Computed values

1. CaIrFeGe2 (I-4m2), Zn substituting for Fe, 1 in 5: DFT (r2SCAN) ΔE_sub 0.00 eV